Calculated properties

PBEsol gives the titanium vanadium carbide Ti₂VC₂ (C2/m, no. 12) a mean atomic volume of 11.2 Å³ per atom.